DFT results

formula; symmetry; functional; optical reflectivity R at 450 nm [%]; optical reflectivity R at 550 nm [%]; optical reflectivity R at 633 nm [%]; optical reflectivity R at 650 nm [%]
GaNi3Sc4; R-3m; r²SCAN; 43; 36; 37; 37
PdY2Zn7; P-4m2; r²SCAN; 40; 66; 75; 76
AsIn2; P-3m1; r²SCAN+rVV10; 70; 64; 64; 65
CrH6MgNa2; P4/mmm; r²SCAN; 7; 5; 10; 16
Pt6YZr; P4/mmm; r²SCAN; 64; 58; 58; 58
SrLaMnO4; I4mm; r²SCAN+U; 11; 7; 23; 22
In4NiY; Cmcm; r²SCAN; 61; 62; 62; 62
InRhRuSc; Pmmm; r²SCAN; 45; 46; 50; 50
La4P5Zr; I4; r²SCAN+rVV10; 37; 36; 37; 37
LaCoNi2; R-3m; r²SCAN; 55; 56; 57; 57
NiRh3; I4/mmm; r²SCAN; 73; 80; 81; 81
Ni2P4Pd2Ti3; Pm; r²SCAN; 50; 51; 52; 52
Ba3Ga9Zn2; Immm; r²SCAN; 62; 62; 63; 63
B2Cr2Si; Cmmm; r²SCAN; 54; 57; 57; 56
IrAgGa4; Cmmm; r²SCAN; 48; 50; 57; 57
AgC2GaNb4; P-6m2; r²SCAN; 48; 46; 49; 50
AgCaInLa; F-43m; r²SCAN; 55; 63; 55; 55
Ni3Zn; Pmmn; r²SCAN; 60; 66; 68; 68
CHfSc; Pmmn; r²SCAN; 32; 43; 44; 45
CaPt4Si12; Im-3; r²SCAN; 43; 42; 51; 54
La2OSnY; P4/mmm; r²SCAN; 44; 44; 42; 43
Sr2Pd4Ga3; Cmce; r²SCAN; 45; 57; 59; 59
Ca3InN; Pm-3m; r²SCAN; 16; 26; 32; 31
Ge3Ir2; R-3c; r²SCAN; 47; 46; 47; 46
Y2MgPd4Ga3; P-4m2; r²SCAN; 36; 58; 67; 68
LaTe4Y3; Cmmm; r²SCAN+rVV10; 10; 24; 42; 45
Ba2GaPdZn6; R-3m; r²SCAN; 57; 57; 59; 61
Mg7Sr2; R-3m; r²SCAN; 70; 74; 74; 74
Ge4NiPd3; Pm; r²SCAN; 54; 56; 55; 55
Mg4Rh2SnGe; P-6m2; r²SCAN; 44; 53; 56; 56
AgGe2Zr2; P4/mbm; r²SCAN; 47; 47; 46; 46
Sc3P2S; Immm; r²SCAN; 34; 32; 30; 30